Calculated properties

HSE06 on r2SCAN geometries predicts that AlP (space group F-43m) doped with Mg to 1.5×10²¹ cm⁻³ (6.25% substitution of Al) (regularly spaced neutral dopants, constrained to the pristine r2SCAN cell, no SO coupling) (remark: not checked against measurements) has a hole Fermi energy (Ev − EF) with the acceptors replaced by host atoms and their holes compensated by jellium of 0.219 eV.
r²SCAN predicts that Ge (Fd-3m) with Be on 0.781% of the Ge sites (3.4×10²⁰ cm⁻³) (periodic array of neutral dopants, at the undoped r2SCAN lattice, no spin-orbit coupling, conduction band edge taken at L) (remark: not checked against measurements) has a Fermi level penetration into the valence band (rigid bands of the pure host, same hole density) of 0.328 eV and a D(EF) for rigid bands of the pure host at matched hole density of 3.4e+21 per eV per cm³.
LAK on r2SCAN geometries predicts that V-doped Ge (Fd-3m, 6.8×10²⁰ cm⁻³, 1.56 at.% substitutional V) (periodic charge-neutral doping, pristine r2SCAN lattice constants, SOC not included, using the L-valley conduction band edge) (remark: not checked against measurements) has an εv − εF of 0.230 eV and an EC − EF of 1.144 eV.
HSE06 on r2SCAN geometries gives F-43m InSb containing 9.0×10²⁰ cm⁻³ of Si_Sb defects (6.25% of Sb sites) (without spin-orbit coupling, r2SCAN+rVV10 cell size and shape kept as before doping, periodically spaced neutral dopants) (remark: not checked against measurements) an εv − εF of 0.311 eV and an EC − EF of 0.598 eV.
LAK on r2SCAN geometries predicts that InAlP2 (P-4m2) at a substitutional Cd doping level of 1.4×10²¹/cm³ (12.5% of Al positions) (ordered-alloy model without spin-orbit coupling, periodic arrangement of neutral dopant atoms, undoped bulk r2SCAN cell dimensions) (remark: not checked against measurements) has a Fermi level penetration into the valence band (rigid bands of the pure host, same hole density) of 0.282 eV and a D(EF) for rigid bands of the pure host at matched hole density of 9.7e+21 per eV per cm³.
TASK on r2SCAN geometries gives F-43m InSb containing 2.3×10²⁰ cm⁻³ of C_Sb defects (1.56% of Sb sites) (without spin-orbit coupling, r2SCAN+rVV10 cell size and shape kept as before doping, periodically spaced neutral dopants) (remark: not checked against measurements) a Fermi level penetration into the valence band (rigid bands of the pure host, same hole density) of 0.134 eV and a D(EF) for rigid bands of the pure host at matched hole density of 2.6e+21 per eV per cm³.
HSE06 on r2SCAN geometries predicts that Si3Ge (P-4m2) with Tl on 2.08% of the Si sites (7.5×10²⁰ cm⁻³) (ordered alloy, periodic array of neutral dopants, site beside 2 Si and 2 Ge, at the undoped r2SCAN lattice, site symmetry mm2, no spin-orbit coupling) (remark: not checked against measurements; another form is close in energy, and other methods may prefer it; the band is ill-defined at some k-points) has an εv − εF of 0.215 eV and an EC − EF of 0.932 eV.
r²SCAN predicts that F-43m InAs containing 5.6×10²⁰ cm⁻³ of Hg_In defects (3.12% of In sites) (without spin-orbit coupling, r2SCAN+rVV10 cell size and shape kept as before doping, periodically spaced neutral dopants) (remark: not checked against measurements) has a Fermi level penetration into the valence band (rigid bands of the pure host, same hole density) of 0.182 eV and a D(EF) for rigid bands of the pure host at matched hole density of 4.7e+21 per eV per cm³.
LAK on r2SCAN geometries predicts that ZnTe (F-43m) with Sb on 6.25% of the Te sites (1.1×10²¹ cm⁻³) (periodic array of neutral dopants, at the undoped r2SCAN+rVV10 lattice, no spin-orbit coupling) (remark: not checked against measurements) has a Fermi level penetration into the valence band (rigid bands of the pure host, same hole density) of 0.252 eV and a D(EF) for rigid bands of the pure host at matched hole density of 7e+21 per eV per cm³.
TASK on r2SCAN geometries predicts that InSb (F-43m) with Be on 1.56% of the In sites (2.3×10²⁰ cm⁻³) (periodic array of neutral dopants, at the undoped r2SCAN+rVV10 lattice, no spin-orbit coupling) (remark: not checked against measurements) has a Fermi level penetration into the valence band (rigid bands of the pure host, same hole density) of 0.134 eV and a D(EF) for rigid bands of the pure host at matched hole density of 2.6e+21 per eV per cm³.
r²SCAN gives ZnSe (F-43m) with Na on 3.12% of the Zn sites (6.9×10²⁰ cm⁻³) (periodic array of neutral dopants, at the undoped r2SCAN lattice, no spin-orbit coupling) (remark: not checked against measurements) a Fermi level penetration into the valence band (rigid bands of the pure host, same hole density) of 0.143 eV and a D(EF) for rigid bands of the pure host at matched hole density of 7.3e+21 per eV per cm³.
LAK on r2SCAN geometries predicts that BAs (F-43m) with Zn on 1.56% of the B sites (5.7×10²⁰ cm⁻³) (periodic array of neutral dopants, at the undoped r2SCAN lattice, no spin-orbit coupling) (remark: not checked against measurements) has an εv − εF of 0.222 eV and an EC − EF of 1.786 eV.
LAK on r2SCAN geometries predicts that F-43m CdTe containing 4.5×10²⁰ cm⁻³ of As_Te defects (3.12% of Te sites) (without spin-orbit coupling, r2SCAN+rVV10 cell size and shape kept as before doping, periodically spaced neutral dopants) (remark: not checked against measurements) has a Fermi level penetration into the valence band (rigid bands of the pure host, same hole density) of 0.126 eV and a D(EF) for rigid bands of the pure host at matched hole density of 5.5e+21 per eV per cm³.
LAK on r2SCAN geometries predicts that InAlP2 (P-4m2) with Cd on 3.12% of the In sites (3.4×10²⁰ cm⁻³) (ordered alloy, periodic array of neutral dopants, at the undoped r2SCAN lattice, no spin-orbit coupling) (remark: not checked against measurements) has an εv − εF of 0.119 eV and an EC − EF of 2.393 eV.
r²SCAN predicts that F-43m GaSb containing 2.7×10²⁰ cm⁻³ of Zn_Ga defects (1.56% of Ga sites) (without spin-orbit coupling, r2SCAN+rVV10 cell size and shape kept as before doping, periodically spaced neutral dopants) (remark: not checked against measurements) has an εv − εF of 0.162 eV and an EC − EF of 0.661 eV.
HSE06 on r2SCAN geometries gives BAs (F-43m) with Be on 6.25% of the B sites (2.3×10²¹ cm⁻³) (periodic array of neutral dopants, at the undoped r2SCAN lattice, no spin-orbit coupling) (remark: not checked against measurements; the Fermi level is uncertain) an εv − εF of 0.570 eV and an EC − EF of 2.241 eV.
r²SCAN predicts that F-43m ZnTe containing 2.8×10²⁰ cm⁻³ of P_Te defects (1.56% of Te sites) (without spin-orbit coupling, r2SCAN+rVV10 cell size and shape kept as before doping, periodically spaced neutral dopants) (remark: not checked against measurements) has an εv − εF of 0.099 eV and an EC − EF of 1.939 eV.
HSE06 on r2SCAN geometries gives InP (space group F-43m) doped with Ca to 1.2×10²¹ cm⁻³ (6.25% substitution of In) (without spin-orbit coupling, r2SCAN+rVV10 cell size and shape kept as before doping, periodically spaced neutral dopants) (remark: not checked against measurements) an εv − εF of 0.231 eV and an EC − EF of 1.771 eV.
TASK on r2SCAN geometries predicts that F-43m GaSb containing 5.5×10²⁰ cm⁻³ of Sn_Sb defects (3.12% of Sb sites) (without spin-orbit coupling, r2SCAN+rVV10 cell size and shape kept as before doping, periodically spaced neutral dopants) (remark: not checked against measurements) has an εv − εF of 0.263 eV and an EC − EF of 1.128 eV.
TASK on r2SCAN geometries gives F-43m GaP containing 3.9×10²⁰ cm⁻³ of Si_P defects (1.56% of P sites) (regularly spaced neutral dopants, constrained to the pristine r2SCAN cell, no SO coupling) (remark: not checked against measurements) a Fermi level penetration into the valence band (rigid bands of the pure host, same hole density) of 0.145 eV and a D(EF) for rigid bands of the pure host at matched hole density of 4e+21 per eV per cm³.
TASK on r2SCAN geometries gives F-43m CdTe containing 2.3×10²⁰ cm⁻³ of P_Te defects (1.56% of Te sites) (without spin-orbit coupling, r2SCAN+rVV10 cell size and shape kept as before doping, periodically spaced neutral dopants) (remark: not checked against measurements) a Fermi level penetration into the valence band (rigid bands of the pure host, same hole density) of 0.081 eV and a D(EF) for rigid bands of the pure host at matched hole density of 4.3e+21 per eV per cm³.
LAK on r2SCAN geometries predicts that Ge:V (Fd-3m, 3.12 at.% substitutional, N_V = 1.4×10²¹ cm⁻³) (periodic charge-neutral doping, pristine r2SCAN lattice constants, SOC not included, using the L-valley conduction band edge) (remark: not checked against measurements) has a Fermi level penetration into the valence band (rigid bands of the pure host, same hole density) of 0.486 eV and a D(EF) for rigid bands of the pure host at matched hole density of 4.9e+21 per eV per cm³.
r²SCAN gives F-43m GaAs containing 6.9×10²⁰ cm⁻³ of Hg_Ga defects (3.12% of Ga sites) (regularly spaced neutral dopants, constrained to the pristine r2SCAN cell, no SO coupling) (remark: not checked against measurements) a Fermi level penetration into the valence band (rigid bands of the pure host, same hole density) of 0.225 eV and a D(EF) for rigid bands of the pure host at matched hole density of 4.7e+21 per eV per cm³.
LAK on r2SCAN geometries gives GaAlAs2 (P-4m2) with C on 1.56% of the As sites (3.4×10²⁰ cm⁻³) (ordered alloy, periodic array of neutral dopants, at the undoped r2SCAN lattice, no spin-orbit coupling) (remark: not checked against measurements) a hole Fermi energy (Ev − EF) with the acceptors replaced by host atoms and their holes compensated by jellium of 0.120 eV.
TASK on r2SCAN geometries predicts that AlP (space group F-43m) doped with Zn to 1.5×10²¹ cm⁻³ (6.25% substitution of Al) (regularly spaced neutral dopants, constrained to the pristine r2SCAN cell, no SO coupling) (remark: not checked against measurements) has a hole Fermi energy (Ev − EF) with the acceptors replaced by host atoms and their holes compensated by jellium of 0.211 eV.
LAK on r2SCAN+rVV10 geometries gives 2H-WS2 (P63/mmc) with Sb on 2.08% of the S sites (7.7×10²⁰ cm⁻³) (bulk layered crystal, periodic array of neutral dopants, at the undoped r2SCAN+rVV10 lattice, no spin-orbit coupling) (remark: not checked against measurements) a hole Fermi energy (Ev − EF) with the acceptors replaced by host atoms and their holes compensated by jellium of 0.437 eV.
r²SCAN gives diamond (Fd-3m) with B on 3.12% of the C sites (5.5×10²¹ cm⁻³) (periodic array of neutral dopants, at the undoped r2SCAN lattice, no spin-orbit coupling) (remark: not checked against measurements) a hole Fermi energy (Ev − EF) with the acceptors replaced by host atoms and their holes compensated by jellium of 0.824 eV.
r²SCAN gives InAlP2 (P-4m2) at a substitutional Zn doping level of 1.4×10²¹/cm³ (12.5% of Al positions) (ordered-alloy model without spin-orbit coupling, periodic arrangement of neutral dopant atoms, undoped bulk r2SCAN cell dimensions) (remark: not checked against measurements) a Fermi level penetration into the valence band (rigid bands of the pure host, same hole density) of 0.297 eV and a D(EF) for rigid bands of the pure host at matched hole density of 9.4e+21 per eV per cm³.
HSE06 on r2SCAN geometries gives P-4m2 GaAlAs2 with 6.8×10²⁰ Cd atoms/cm³ occupying 6.25% of the Al positions (ordered-alloy model without spin-orbit coupling, periodic arrangement of neutral dopant atoms, undoped bulk r2SCAN cell dimensions) (remark: not checked against measurements) a hole Fermi energy (Ev − EF) with the acceptors replaced by host atoms and their holes compensated by jellium of 0.200 eV.
TASK on r2SCAN geometries predicts that GaSb (F-43m) with Cd on 1.56% of the Ga sites (2.7×10²⁰ cm⁻³) (periodic array of neutral dopants, at the undoped r2SCAN+rVV10 lattice, no spin-orbit coupling) (remark: not checked against measurements) has an εv − εF of 0.170 eV and an EC − EF of 1.037 eV.
r²SCAN predicts that F-43m AlAs containing 6.8×10²⁰ cm⁻³ of Ge_As defects (3.12% of As sites) (regularly spaced neutral dopants, constrained to the pristine r2SCAN cell, no SO coupling) (remark: not checked against measurements) has a Fermi level penetration into the valence band (rigid bands of the pure host, same hole density) of 0.144 eV and a D(EF) for rigid bands of the pure host at matched hole density of 7e+21 per eV per cm³.
HSE06 on r2SCAN geometries gives F-43m SiGe containing 7.3×10²⁰ cm⁻³ of Be_Si defects (3.12% of Si sites) (ordered-alloy model without spin-orbit coupling, periodic arrangement of neutral dopant atoms, undoped bulk r2SCAN cell dimensions) (remark: not checked against measurements) a Fermi level penetration into the valence band (rigid bands of the pure host, same hole density) of 0.446 eV and a D(EF) for rigid bands of the pure host at matched hole density of 5.4e+21 per eV per cm³.